Calculations on Mn3(P2O7)2 (space group P-1) with HSE06 yield a calculated smallest direct band-gap energy Eg,dir of 0.66 eV.